Simulation summary

Within DFT-PBEsol, Sr2IrRuFe2Si4 [C222, #21] (remark: without LO-TO splitting) is found to have a maximum zone-center phonon frequency (no LO-TO splitting) of 445 cm⁻¹. Within DFT-PBEsol, the Y-Zr-In-Al compound YZrInAl [P4mm, #99] (remark: doubtful: the cell is unstable against strain in DFT) is found to have a stiffness matrix element C11 of 59.52 GPa, a stiffness matrix element C12 of 117.6 GPa, a stiffness matrix element C13 of 67.63 GPa, a stiffness matrix element C33 of 105.8 GPa and a stiffness matrix element C44 of 49.53 GPa. Within DFT-r2SCAN, Sc3SeTe2 [Immm, #71] (remark: without LO-TO splitting) is found to have a maximum zone-center phonon frequency (no LO-TO splitting) of 266 cm⁻¹. Within DFT-HSE06, the beryllium mercury zinc telluride Be2Hg2Zn3Te7 [R3m, #160] is found to have a softest optical mode frequency at q = 0 (negative if unstable) of 18.79 cm⁻¹. Within TASK, NiO2F2 [P-1, #2] is found to have an effective mass of electrons of 3.37 m_0. the scandium yttrium oxide Sc3YO6 [P3m1, #156] was studied in DD-r2SCANH, where its calculated minimum direct energy gap equals 6.516 eV. the Ti-Nb-Mo compound TiNb2Mo [F-43m, #216] was studied in DFT-PBEsol, where its incompressibility equals 185 GPa. Ga5AlP4Sb2 [Pmm2] was studied in DFT-PBEsol, where its softest optical mode frequency at q = 0 (negative if unstable) equals 48.56 cm⁻¹, its isotropic average of the lattice thermal conductivity tensor at 300 K equals 17.02 W/m·K and its average κL at 300 K (isotopically pure) equals 17.34 W/m·K. the strontium palladium antimonide SrPdSb [P63/mmc, #194] was studied in DFT-HSE06, where its heat of formation equals -1.1 eV atom⁻¹. ZnCd2Al3Bi3Se3 [Cm, #8] (cell parameters taken from ZnCd2Al3Bi3Te3) was studied in DFT-r2SCAN (remark: without LO-TO splitting), where its maximum zone-center phonon frequency (no LO-TO splitting) equals 301 cm⁻¹. Within DFT-r2SCAN, Ti2GaO [R3m] is found to have a calculated bandgap of 0.0 eV. Within rVV10, the Mn-Ga compound MnGa4 [Pnnm, #58] (remark: not the ground state) is found to have a net magnetization of 0.6 Bohr magnetons per atom. the Ti-Rh-Zn compound Ti3RhZn2 [P4mm, #99] was studied in DFT-PBEsol, where its cell parameter a equals 3.117 Å, its unit cell dimension c equals 9.197 Å, its calculated density equals 7.010 g/cm^3 and its average nearest-neighbor distance equals 2.654 Å. VPO5 [P4/nmm, #129] was studied in rVV10, where its heat of formation equals -2.4 eV atom⁻¹. In the lab, VPO5 (phase not stated) shows a formation enthalpy of -1658.5 kJ/mol (298 K). ZnCN2 [R-3m, #166] was studied in TASK, where its effective mass of electrons equals 0.68 m_0. ordered GeS0.25Se0.75 [R-3m, #166] was studied in PET-OMat-S (machine-learned potential), where its incompressibility equals 52 GPa. the tungsten carbide WC [Cmcm, #63] was studied in DFT-PBEsol (remark: without LO-TO splitting), where its maximum zone-center phonon frequency (no LO-TO splitting) equals 599 cm⁻¹. HfSTe [P63mc, #186] was studied in rVV10, where its calculated density equals 6.893 g/cm^3, its average nearest-neighbor distance equals 2.685 Å, its cell parameter a equals 3.827 Å, its unit cell dimension c equals 12.85 Å and its ⟨d⟩ from the Hf site to its 6 NNs equals 2.745 Å. YNiSiN [P4/nmm, #129] (cell parameters taken from LaNiSiN) was studied in DFT-r2SCAN, where its density of states N(E) averaged over approximately EF ± 0.2 eV equals 0.426 states/eV per atom. Within MACE-MPA-0 (machine-learned potential), beta-MoB (+0.8% isotropic strain within the (001) plane) is found to have a strain energy per atom of 2.830 meV atom⁻¹ and an avg. in-plane stress (+ = tension) of 5.361 GPa. Within DFT-PBEsol, In3Al2N3P2 [R3m, #160] is found to have an atomic volume of 17 Å3/atom. GaAlNP [P3m1, #156] was studied in DFT-r2SCAN, where its atomic volume equals 15 Å3/atom. Within DFT-r2SCAN, MgB2GeN4 [I-42m] (+2.4% uniaxial strain along [100], other dimensions held) is found to have a static relative permittivity of 13. Fe2CrCSn [P4/mmm, #123] (uniaxially strained by -3% along [001]) was studied in mBEEF, where its net magnetization equals 1.1 Bohr magnetons per atom.